compound, space group, case, functional, remark, vacuum work function [eV]
intermetallic Ti₄MoIr₃, "I4/mmm, no. 139", "(100) surface plane, 6.6 Å thick layer", r²SCAN, -, 4.55
intermetallic Co₂Pd₃Ni₄, "C2/m, no. 12", "(110) surface plane, 10.2 Å thick layer", HSE12, -, 4.27
HfZr2STe5, Cm, "sheet, 1 layer", LDA, -, 5.16
tantalum digermanide, "P6₂22, no. 180", "(0001) surface plane, 11.2 Å thick layer", r²SCAN, -, 4.42
Cs2AgIrCl6, Fm-3m, "(110) surface, 10.7 Å film", PBEsol, doubtful, 5.35
intermetallic Ta₃W₂Mo₃, "Immm, no. 71", "(100) surface plane, 6.4 Å thick layer", PBEsol, "doubtful: the cells may differ in a second way, such as a distortion that only some of them made, so their differences needn't come from the stated change", 4.09
Co2Ag, P-3m1, "(10-10) surface, 6.8 Å film", PBEsol, -, 4.78
hafnium niobium carbide HfNb₂C₃, "P3̄m1, no. 164", "(101̄0) surface plane, 5.5 Å thick layer", MS-PBEl, -, 4.11
intermetallic Ta₈Nb₃, "C2/m, no. 12", "(110) surface plane, 8.9 Å thick layer", HSE06, -, 4.12
TaCuZn2, -, "(110) film, about 8 Å thick, with Co for the outermost Cu", PBEsol, -, 4.36
barium copper silicide BaCuSi, "P4/nmm, no. 129", "(100) surface plane, 8.3 Å thick layer", r²SCAN, -, 2.78
intermetallic TaNbVW, -, "(110) film, around 11 angstroms thick, outermost niobium swapped out for titanium", PBEsol, -, 4.73
intermetallic Be₂Hf, "P6/mmm, no. 191", "(112̄0) surface plane, 5.7 Å thick layer", HSE06, -, 4.43
intermetallic TaAu₅, "P4/mmm, no. 123", "(110) surface plane, 8.2 Å thick layer", r2SCAN+SOC, -, 4.87
intermetallic RhCo, "C2/m, no. 12", "(001) surface plane, 12.9 Å thick layer", r²SCAN, doubtful, 4.55
intermetallic ZrPd₅Zn₄, "P4/mmm, no. 123", "(110) surface plane, 8.5 Å thick layer", PBEsol, -, 4.50